Calculated properties

crystal; functional; remark; migration energy of the Zn–vacancy pair on Ir sites along [1-10] [eV]; migration energy of the Zn–vacancy pair on Ir sites along [33-2] [eV]
diffusion of Zn along the Σ11 (113)[1-10] symmetric tilt GB in fcc Ir; DFT-PBEsol; the same calculation in r2SCAN missed its lab check; 1.44; 2.63